Simulation summary

Cs2CuAs (Cmcm) / r2SCAN+rVV10 shifted to the HSE06 gap / calculated E_onset − Eg: 0.25 eV / direct absorption edge (α = 10 μm⁻¹): 2.24 eV / direct contribution to the absorption coefficient at 589 nm: 3.1 per μm / limiting efficiency of a 0.5-micrometre-thick solar cell based on the direct absorption spectrum: 20.5 %
Ge3H (No. 166) / r2SCAN+rVV10 shifted to the HSE06 gap / calculated E_onset − Eg: 0.89 eV / direct absorption edge (α = 10 μm⁻¹): 2.11 eV / direct contribution to the absorption coefficient at 589 nm: 9.6 per μm / limiting efficiency of a 0.5-micrometre-thick solar cell based on the direct absorption spectrum: 12.8 %
AuAsSe4 (No. 2) / r2SCAN+rVV10 shifted to the HSE06 gap / calculated E_onset − Eg: 0.25 eV / direct absorption edge (α = 10 μm⁻¹): 2.04 eV / direct contribution to the absorption coefficient at 589 nm: 12 per μm / limiting efficiency of a 0.5-micrometre-thick solar cell based on the direct absorption spectrum: 22.8 %
Ba5As4 (No. 64) / r2SCAN+rVV10 shifted to the HSE06 gap / calculated E_onset − Eg: 0.41 eV / direct absorption edge (α = 10 μm⁻¹): 1.99 eV / direct contribution to the absorption coefficient at 589 nm: 13 per μm / limiting efficiency of a 0.5-micrometre-thick solar cell based on the direct absorption spectrum: 21.1 %
In3WO7 (P1) / r2SCAN+U shifted to the HSE06 gap / calculated E_onset − Eg: 0.41 eV / direct absorption edge (α = 10 μm⁻¹): 3.56 eV / direct contribution to the absorption coefficient at 589 nm: 2.2 per μm / limiting efficiency of a 0.5-micrometre-thick solar cell based on the direct absorption spectrum: 20.2 %
FrZn4P3 (No. 123) / r2SCAN shifted to the HSE06 gap / calculated E_onset − Eg: 1.30 eV / direct absorption edge (α = 10 μm⁻¹): 3.03 eV / direct contribution to the absorption coefficient at 589 nm: 0.85 per μm / limiting efficiency of a 0.5-micrometre-thick solar cell based on the direct absorption spectrum: 11.1 %
CaIn6Te10 (No. 5) / r2SCAN+rVV10 shifted to the HSE06 gap / calculated E_onset − Eg: 0.20 eV / direct absorption edge (α = 10 μm⁻¹): 2.64 eV / direct contribution to the absorption coefficient at 589 nm: 3.6 per μm / limiting efficiency of a 0.5-micrometre-thick solar cell based on the direct absorption spectrum: 23.5 %
TlYMnSe3 (Cmcm) / r2SCAN+rVV10 shifted to the HSE06 gap / calculated E_onset − Eg: 0.26 eV / direct absorption edge (α = 10 μm⁻¹): 3.13 eV / direct contribution to the absorption coefficient at 589 nm: 0.00 per μm / limiting efficiency of a 0.5-micrometre-thick solar cell based on the direct absorption spectrum: 8.5 %